Simulation summary

monoclinic GaAlSiO5 in Pc
functional: r²SCAN
hole effective mass (harmonic mean over directions): 2.440 m₀

orthorhombic MgHgF4 in Cmmm, neutral antisite Hg on the Mg sublattice, in-plane biaxial strain of -0.8%, (100)-oriented ({110} in the tetragonal setting), supercell size 24 atoms, elemental reference states
functional: GGA-PBE
defect formation energy: 6.60 eV

hexagonal WN(10-10) in P6_3/mmc, 9.8 Å thin film
functional: GGA-PBEsol
surface energy: 1.38 J m⁻²

tetragonal TiGeSb(100) in P4/nmm, 3.7 Å thin film
functional: GGA-PBE
computed VBM–CBM gap: 0.00 eV

M-YTaO4(010) in C2/c, 16.6 Å thin film
functional: PBE0@PBE
electron affinity (EA): 2.54 eV

trigonal In2GaAlSb4 in P3m1, Pb-for-In substitution (site 1 of 2), -2.4% biaxial strain in the (0001) plane (indexed on the ordered cell), 1 in 8
functional: GGA-PBE
remark: doubtful: it includes the strain energy of another functional's geometry
energy of substitution: 0.93 eV

trigonal GaAlNAs(11-20) in P3m1, 7.0 Å thin film
functional: DFT-LDA
electron affinity (EA): 4.07 eV

AsP, neutral antisite As on the P sublattice (site 3 of 3) in a sheet, P-rich environment, 36 atoms per supercell
functional: GGA-PBEsol
defect formation energy: -0.18 eV

ordered inverse spinel Zn2TiO4, neutral H in an interstitial position, supercell size: 28 atoms
functional: HSE
computed maximum gap around the Fermi energy: 2.770 eV
computed gap between the highest occupied and lowest unoccupied levels: 1.355 eV
total magnetic moment per cell: 1 μB
max. atomic spin moment m_s: 0.371 μB
expt.: undoped Zn2TiO4 (cubic inverse spinel, Fd-3m): optical gap 3.56 eV (direct Tauc plot, phase assigned within multiphase powder, diffuse reflectance Tauc plot)

tetragonal ScInN2(110) in P4/mmm, 11.5 Å thin film
functional: GGA-PBE
WF: 3.88 eV

Si3As2P, sheet
functional: HSE
computed VBM–CBM gap: 2.20 eV

HfSSe, I-for-S substitution in a sheet, 14.3% I substitution
functional: GGA-PBEsol
remark: doubtful
WF: 4.76 eV

tetragonal MgPbO2 in P4mm
functional: rev-vdW-DF2
volume per atom: 18.0 Å^3/atom

trigonal Cd2HgSe2S in P3m1
functional: Stillinger-Weber (force field)
VRH shear modulus G: 28.87 GPa
Hill Young's modulus E_H: 73.78 GPa
elastic tensor component C11: 97.22 GPa
elastic tensor component C12: 35.67 GPa
elastic tensor component C13: 33.00 GPa
elastic tensor component C33: 100.7 GPa

trigonal InGaNAs in P3m1
functional: DFT-LDA
DOS near E_F (about ±0.2 eV): 0.115 states/eV per atom

triclinic Al2TaNbN4O2 in P1
functional: GGA-PBE
unit cell dimension a: 5.452 angstrom
lattice parameter b: 5.833 angstrom
lattice constant c: 5.841 angstrom

tetragonal VMnN(110) in I4_1md, 7.0 Å thin film
functional: GGA-PBE
WF: 3.90 eV

orthorhombic CoNiSi2 in Pmc2_1, Sn-for-Si substitution (next to 4 Co, 2 Ni and 2 Si), 1 in every 16 substituted
functional: r2SCAN+rVV10
remark: doubtful: it includes the strain energy of another functional's geometry
energy of substitution: 1.54 eV

Sr6GaBiO2 in P4/mmm
functional: SevenNet-l3i5 (machine-learned potential)
VRH shear modulus G: 17.76 GPa
Hill Young's modulus E_H: 44.13 GPa
elastic tensor component C11: 52.30 GPa
elastic tensor component C12: 16.53 GPa
elastic tensor component C13: 16.03 GPa
elastic tensor component C33: 55.44 GPa

β-Si3N4 in P63/m, neutral Li interstitial, 42-atom cell, Si-rich
functional: PBE+D3
remark: doubtful: it includes the strain energy of another functional's geometry
defect formation energy: 2.04 eV

La2YLuO6 in P3m1
functional: GGA-PBEsol
lowest zone-centre optic mode frequency (negative when imaginary): 64.01 cm^-1
mean high-frequency relative permittivity: 4.740
long-wavelength refractive index n_∞ averaged over polarisation directions: 2.177
Δn (n_e − n_o): -0.037

BaPtGe in P213, (001) surface, 13.7 Å film
functional: SCAN
remark: doubtful: it includes the strain energy of another functional's geometry
surface energy: 0.99 J m⁻²

orthorhombic InGaSTe(100) in Pmn2_1, 4.1 Å thin film
functional: HSE06@PBE
electron affinity (EA): 4.64 eV

AuCd-type MoIr(100), 13.4 Å thin film
functional: GGA-PBE
avg. NN distance r_NN: 2.654 angstrom
extent of the slab's atomic coordinates along the surface normal: 11.03 angstrom
minimum distance between any two atoms: 2.632 angstrom